DFT results

When the (100) surface of ScTiFe$_{4}$ intermetallic (F$\bar{4}$3m) is calculated with r²SCAN, the surface energy σ is 2.42 J m-2.

We ran r²SCAN on the (120) surface of In$_{3}$AlO$_{6}$ (indium aluminum oxide) (Pnma) and found that its surface energy σ is 1.32 J m-2.

When the (21$\bar{3}$0) surface of HoScRe$_{3}$Os intermetallic (P6$_{3}$mc) is calculated with r²SCAN, the surface energy σ is 2.54 J m-2.

We ran r²SCAN on the BiCuOTe (101) surface (P4/nmm) and found that its surface energy σ is 0.37 J m-2.

When the As$_{2}$Se$_{3}$ (100) surface (C2/m) is calculated with r²SCAN+rVV10, the surface energy σ is 0.20 J m-2.

When the MgO$_{4}$S (010) surface (C2/m) is calculated with r²SCAN+rVV10, the surface energy σ is 0.56 J m-2.

We ran r²SCAN+U on the CuNa$_{2}$O$_{8}$S$_{2}$ (20$\bar{1}$) surface (C2/m) and found that its surface energy σ is 0.25 J m-2.

We ran r²SCAN on the (0001) surface of CoPt$_{2}$ intermetallic (P$\bar{3}$m1) and found that its surface energy σ is 0.99 J m-2.

We ran r²SCAN+rVV10 on the CS$_{6}$SiTl$_{4}$ (1$\bar{1}$0) surface (P$\bar{1}$) and found that its surface energy σ is 0.26 J m-2.

We ran r²SCAN on the (112) surface of Na$_{2}$O$_{2}$ (sodium oxide) (I4$_{1}$/acd) and found that its surface energy σ is 0.44 J m-2.

We ran r²SCAN on the Cr$_{7}$GaN$_{32}$TaZn$_{23}$ (001) surface (Cm) (no spin) and found that its surface energy σ is 1.06 J m-2.

We ran r²SCAN on the (301) surface of Ag3SnGe4P6 (I-42m) (remark: perhaps lowered by a distortion) and found that its surface energy σ is 0.84 J m-2.

When the cubic perovskite MnO$_{3}$Sr (210) surface is calculated with r²SCAN, the surface energy σ is 1.45 J m-2.

When the (10$\bar{1}$2) surface of NaTaTe$_{2}$ (sodium tantalum telluride) (P6$_{3}$/mmc) is calculated with r²SCAN+rVV10, the surface energy σ is 0.55 J m-2.

We ran r²SCAN on the (11-2) surface of Sc4Zr2Cu8Be12Zn3 (C2/m) and found that its surface energy σ is 1.99 J m-2.

When the (021) surface of CrMnSi$_{2}$ (chromium manganese silicide) (P2$_{1}$) is calculated with r²SCAN+rVV10, the surface energy σ is 2.29 J m-2.

When the (001) surface of RbLaTa$_{2}$O$_{7}$ (rubidium lanthanum tantalum oxide) (P4/mmm) is calculated with r²SCAN, the surface energy σ is 0.27 J m-2.

We ran r²SCAN+U on the BaLaNiO$_{6}$Pa (100) surface (Pc) and found that its surface energy σ is 1.03 J m-2.

When the (0001) surface of Hf$_{11}$N$_{12}$ (hafnium nitride) (R$\bar{3}$m) is calculated with r²SCAN, the surface energy σ is 0.15 J m-2.

When the (103) surface of Li4CuGa2AsS8 (P-42m) is calculated with r²SCAN+rVV10 (remark: may be polar), the surface energy σ is 0.66 J m-2.

When the (0001) surface of Ca$_{4}$Fe$_{14}$O$_{25}$ (calcium iron oxide) (R32) is calculated with r²SCAN+U (remark: may be polar), the surface energy σ is 1.31 J m-2.

When the H$_{3}$LiO$_{6}$Sn$_{2}$ (001) surface (Cm) is calculated with r²SCAN+rVV10, the surface energy σ is 0.73 J m-2.

When the (100) surface of HgZn$_{17}$PdTe$_{18}$ (mercury zinc palladium telluride) (Pmn2$_{1}$) is calculated with r²SCAN, the surface energy σ is 0.29 J m-2.

We ran r²SCAN on the AlNaSe$_{4}$Si (100) surface (I$\bar{4}$) (remark: perhaps lowered by a distortion) and found that its surface energy σ is 0.49 J m-2.

We ran r²SCAN on the (101) surface of Zr$_{2}$OsIrSb$_{2}$ (zirconium osmium iridium antimonide) (P$\bar{4}$m2) and found that its surface energy σ is 1.55 J m-2.

When the (201) surface of Ag$_{13}$Zn$_{2}$ intermetallic (P$\bar{1}$) is calculated with r²SCAN, the surface energy σ is 0.97 J m-2.

When the (10$\bar{1}$4) surface of RbYS$_{2}$ (rubidium yttrium sulfide) (R$\bar{3}$m) is calculated with r²SCAN+rVV10, the surface energy σ is 0.51 J m-2.

When the (110) surface of Zn4PS2Br (I-42m) is calculated with r²SCAN, the surface energy σ is 0.49 J m-2.

When the (01$\bar{1}$2) surface of CuTcO$_{4}$ (copper technetium oxide) (P3$_{1}$21) is calculated with r²SCAN+U, the surface energy σ is 0.21 J m-2.

When the (0001) surface of Ni3Ga2Ge (P6/mmm) (no spin) is calculated with r²SCAN, the surface energy σ is 1.29 J m-2.

When the (114) surface of NdMgSi$_{2}$ (neodymium magnesium silicide) (I4$_{1}$/amd) is calculated with r²SCAN, the surface energy σ is 1.00 J m-2.

We ran r²SCAN+rVV10 on the (11$\bar{2}$0) surface of Hf$_{3}$Te$_{4}$ (hafnium telluride) (P6$_{3}$/m) and found that its surface energy σ is 0.76 J m-2.